* Mg5ZnO6 (Cmmm), (010) surface, 19.0 Å film: DFT-r2SCAN electron affinity 1.41 eV
* rutile tin dioxide (P42/mnm), (100) slab, d_slab = 9.6 Å: PBE+D3(BJ) electron affinity 6.55 eV [measured: SnO2 (P42/mnm): electron affinity = 4.8 eV]
* SrCaGe (Pnma), (100) slab, d_slab = 8.2 Å: DFT-r2SCAN electron affinity 2.00 eV
* zinc-blende cadmium telluride, (110) slab, d_slab = 7.0 Å: LAK electron affinity 3.63 eV [measured: CdTe (F-43m): electron affinity = 4.28 eV (p-type)]
* zinc-blende mercury selenide, (110) slab, d_slab = 8.8 Å: WC electron affinity 4.59 eV
* InGaSbAs (R3m), (11-20) surface, 8.8 Å film: PBE+D3(BJ) electron affinity 3.91 eV
* rhombohedral aluminum carbide, (11-20) slab, d_slab = 8.3 Å: r2SCAN+D3(BJ) electron affinity 3.69 eV
* La2SSe2 (P-6m2), (11-20) slab, d_slab = 9.3 Å: DFT-PBE electron affinity 2.67 eV
* ordered YSc0.5Ga0.5N2 (Cm), (010) slab, d_slab = 6.5 Å: DFT-r2SCAN electron affinity 1.78 eV
* Ga2AlP3 (P3m1), (11-20) slab, d_slab = 7.8 Å: HSE06@PBE electron affinity 3.94 eV
* GaAl2P3, (010) slab, ~12 Å slab cut parallel to {110} of the cubic parent structure, with Sb occupying the outermost P sites: PBE+D3 electron affinity 4.08 eV
* rhombohedral bismuth (R-3m), (0001) slab, d_slab = 3.9 Å: DFT (LDA) electron affinity 4.34 eV